First-principles data

insertion channel of the gas-phase SiCl2 + SiF4 reaction leading to SiCl2FSiF3 | ωB97M-V//ωB97X-D3(BJ) | Δ_rH(298 K) -101.8 kJ mol⁻¹ | reaction free energy ΔG at 100 °C and 1 bar -46.4 kJ mol⁻¹ | reaction free energy ΔG at 200 °C and 1 bar -30.8 kJ mol⁻¹ | reaction free energy ΔG at 300 °C and 1 bar -15.2 kJ mol⁻¹ | reaction free energy ΔG at 400 °C and 1 bar 0.3 kJ mol⁻¹
gas-phase reaction SiH3(SMe) → SiH2 + MeSH | ωB97M(2)//PBE0-D3(BJ) (remark: not checked against measurements) | ΔH_rxn at 298 K 277.5 kJ mol⁻¹
gas-phase oxidative addition Ru(Me-amd)2(CO) + HCl → RuH(Me-amd)2Cl(CO), Me-amd: N,N'-dimethylacetamidinate | PBE0-D3(BJ)//ωB97X-D3(BJ) (remark: the same calculation in ωB97M-V missed its lab check on transition metals' reaction enthalpies; a species has a lower, rearranged form) | Δ_rH(298 K) -64.5 kJ mol⁻¹
gas-phase reaction Ir(EtCp)(chd) + H2 → IrH(chd) + EtCpH, chd: 1,3-cyclohexadiene | ωB97M(2)//PBE0-D3(BJ) (remark: not checked against measurements) | ΔH_rxn at 298 K 280.4 kJ mol⁻¹
gas-phase reaction HF → F + H | r²SCAN+rVV10//PBE0-D3(BJ) (remark: not checked against measurements) | Δ_rH(298 K) 557.4 kJ mol⁻¹
gas-phase proton-transfer reaction SiHCl3 + HI → SiCl3I + H2 | PW6B95-D3(BJ)//ωB97X-D3(BJ) | Δ_rH(298 K) -58.4 kJ mol⁻¹
the gas-phase reaction RuO4 + SiH3NHSiH3 → RuO3(N(SiH3)2)(OH), second reactant: a molecular model of an imide bridge; surface modeled: silicon nitride | ωB97M-V//ωB97X-D3(BJ) (ωB97X-V for some structures) (remark: not checked against measurements; a species has a lower, rearranged form) | Δ_rH(298 K) 111.2 kJ mol⁻¹ | reaction free energy ΔG at 100 °C and 1 bar 173.2 kJ mol⁻¹ | reaction free energy ΔG at 200 °C and 1 bar 189.4 kJ mol⁻¹ | reaction free energy ΔG at 300 °C and 1 bar 205.2 kJ mol⁻¹ | reaction free energy ΔG at 400 °C and 1 bar 220.7 kJ mol⁻¹
gas-phase ligand exchange Rh(acac)(cod) + Zn(C2H5)2 → Rh(C2H5)(cod) + Zn(C2H5)(acac), acac: acetylacetonate, cod: 1,5-cyclooctadiene | PW6B95-D3(BJ)//ωB97X-D3(BJ) (remark: not checked against measurements) | Δ_rH(298 K) 22.0 kJ mol⁻¹
WCl5 + SiH3Cl abstraction channel of the gas-phase WCl6 + SiH3 reaction | r²SCAN-D4//ωB97X-D3(BJ) (remark: the same calculation in ωB97M-V missed its lab check on transition metals' reaction enthalpies; strong spin-orbit coupling is left out) | Δ_rH(298 K) -196.8 kJ mol⁻¹
the gas-phase reaction Co(Me-amd)2 → Co + CH3NC(CH3)N(CH3)N(CH3)C(CH3)NCH3, Me-amd: N,N'-dimethylacetamidinate | r²SCAN-D4//PBE0-D3(BJ) (remark: not checked against measurements; a ground state's spin is unsure) | Δ_rH(298 K) 472.0 kJ mol⁻¹
gas-phase reaction Ru(EtCp)(dmpd) → Ru(dmpd) + EtCp, dmpd: 2,4-dimethylpentadienyl | PBE0-D3(BJ) (remark: not checked against measurements) | Δ_rH(298 K) 499.4 kJ mol⁻¹ | ΔS_reaction (T = 298 K, P = 1 bar) 229 J/(mol K)
the gas-phase reaction AsH2(tBu) → As(tBu) + H2 | r²SCAN-D4//PBE0-D3(BJ) (remark: not checked against measurements) | ΔH_rxn at 298 K 161.0 kJ mol⁻¹
the gas-phase reaction TiMe4 + NH3 → TiMe3(NH2) + CH4 | ωB97M-V//PBE0-D3(BJ) (remark: not checked against measurements) | ΔH_rxn at 298 K -109.9 kJ mol⁻¹ | reaction Gibbs free energy at 298 K and 1 bar -116 kJ mol⁻¹ | reaction Gibbs free energy at 500 K and 1 bar -121 kJ mol⁻¹ | reaction Gibbs free energy at 700 K and 1 bar -124 kJ mol⁻¹
gas-phase reaction Al(CH3)3 + cyclo[OSiH2OSiH2OSiH2OSiH2] → Al(OSiH2OSiH2OSiH2OSiH2CH3)(CH3)2, second reactant: a molecular model of a siloxane ring of four Si; surface modeled: silica | PW6B95-D3(BJ)//ωB97X-D3(BJ) (remark: not checked against measurements; the new group bends back onto the metal, which a surface may not allow) | Δ_rH(298 K) -125.2 kJ mol⁻¹
gas-phase reaction Hf(CH3)2Cp2 → Hf(CH3)2Cp + Cp | ωB97M-V//PBE0-D3(BJ) (remark: not checked against measurements) | Δ_rH(298 K) 441.7 kJ mol⁻¹
gas-phase protolysis RuCp2 + HI → RuCpI + CpH | PW6B95-D3(BJ)//ωB97X-D3(BJ) (remark: the same calculation in ωB97M-V missed its lab check on transition metals' reaction enthalpies) | Δ_rH(298 K) 173.1 kJ mol⁻¹
gas-phase reaction CH3CH(CH3)NCHCHO → CH3CHCH2 + NHCHCHO | rev-vdW-DF2//PBE0-D3(BJ) (remark: not checked against measurements) | Δ_rH(298 K) 98.6 kJ mol⁻¹
gas-phase reaction BH2(iPr) → BH + C3H8 | ωB97M(2)//PBE0-D3(BJ) (remark: not checked against measurements) | ΔH_rxn at 298 K 352.9 kJ mol⁻¹
gas-phase reaction SiBr4 → SiBr3 + Br | optB88-vdW//PBE0-D3(BJ) | Δ_rH(298 K) 341.3 kJ mol⁻¹
gas-phase reaction of TiI4 with Al(N(CH3)2)3 giving Ti(N(CH3)2)I3 and Al(N(CH3)2)2I by ligand exchange | r²SCAN-D4//ωB97X-D3(BJ) (remark: not checked against measurements) | Δ_rH(298 K) -44.1 kJ mol⁻¹
gas-phase reaction Si(CH3)3(N(CH3)2) → Si(CH3)3(N(CH2)(CH3)) + H | PBE0-D3(BJ) (remark: not checked against measurements) | Δ_rH(298 K) 363.3 kJ mol⁻¹ | ΔS_reaction (T = 298 K, P = 1 bar) 128 J/(mol K)
gas-phase formation of Al(SiCl3)(CH3)Cl and CH4 from Al(CH3)2Cl and SiHCl3 by silylation | r²SCAN-D4//ωB97X-D3(BJ) (remark: not checked against measurements) | Δ_rH(298 K) -4.8 kJ mol⁻¹
gas-phase reaction of RhCl(PF3) with NH3 giving the oxidative-addition product RhH(NH2)Cl(PF3) | ωB97M-V//ωB97X-D3(BJ) (remark: this method missed its lab check on transition metals' reaction enthalpies; a species has a lower, rearranged form) | Δ_rH(298 K) -20.8 kJ mol⁻¹ | reaction free energy ΔG at 100 °C and 1 bar 36.3 kJ mol⁻¹ | reaction free energy ΔG at 200 °C and 1 bar 51.6 kJ mol⁻¹ | reaction free energy ΔG at 300 °C and 1 bar 66.6 kJ mol⁻¹ | reaction free energy ΔG at 400 °C and 1 bar 81.4 kJ mol⁻¹
gas-phase reaction AlFI2 → AlI2 + F | ωB97M(2)//PBE0-D3(BJ) (remark: not checked against measurements) | Δ_rH(298 K) 622.1 kJ mol⁻¹
the gas-phase reaction InH2(NMe2) → InH + HNMe2 | r²SCAN-D4//PBE0-D3(BJ) (remark: not checked against measurements) | ΔH_rxn at 298 K 35.8 kJ mol⁻¹
gas-phase reaction MoOBr3 + SiH4 → Mo(O)HBr2 + SiH3Br | ωB97M-V//PBE0-D3(BJ) (remark: not checked against measurements) | ΔH_rxn at 298 K 10.2 kJ mol⁻¹ | reaction Gibbs free energy at 298 K and 1 bar 5 kJ mol⁻¹ | reaction Gibbs free energy at 500 K and 1 bar 0.0 kJ mol⁻¹ | reaction Gibbs free energy at 700 K and 1 bar -6 kJ mol⁻¹
the gas-phase reaction CH2CHCHCCCH2 → CH2CCCHCCH + H2 | optB88-vdW//PBE0-D3(BJ) (remark: not checked against measurements) | Δ_rH(298 K) 179.6 kJ mol⁻¹
the gas-phase reaction WOCl3 → WCl3 + O | optB88-vdW//PBE0-D3(BJ) (remark: not checked against measurements) | Δ_rH(298 K) 725.5 kJ mol⁻¹
the gas-phase silylation MoO2Br2 + SiH4 → MoO2(SiH3)Br + HBr | r²SCAN-D4//ωB97X-D3(BJ) (remark: not checked against measurements; a species has a lower, rearranged form) | Δ_rH(298 K) 126.4 kJ mol⁻¹
gas-phase reaction Si(OCH3)3(CH2CH2CH3) + Si(OH)2(OSiH3)2 → Si(OCH3)2(CH2CH2CH3)(OSi(OH)(OSiH3)2) + CH3OH, second reactant: a molecular model of a geminal silanol; surface modeled: silica | PBE0-D3(BJ)//ωB97X-D3(BJ) (remark: not checked against measurements) | Δ_rH(298 K) -36.6 kJ mol⁻¹
gas-phase reaction Hdmap → CH3NCH2CH(CH3)OH + CH3, Hdmap: 1-dimethylamino-2-propanol | ωB97M-V//PBE0-D3(BJ) (remark: not checked against measurements) | Δ_rH(298 K) 324.9 kJ mol⁻¹
gas-phase reaction of Mo(CO)5 with SiH2Cl2 giving the oxidative-addition product MoH(SiHCl2)(CO)5 | ωB97M-V//ωB97X-D3(BJ) (remark: this method missed its lab check on transition metals' reaction enthalpies; the bond is only partly broken in the product) | Δ_rH(298 K) -85.4 kJ mol⁻¹ | reaction free energy ΔG at 100 °C and 1 bar -22.6 kJ mol⁻¹ | reaction free energy ΔG at 200 °C and 1 bar -4.7 kJ mol⁻¹ | reaction free energy ΔG at 300 °C and 1 bar 13.1 kJ mol⁻¹ | reaction free energy ΔG at 400 °C and 1 bar 30.9 kJ mol⁻¹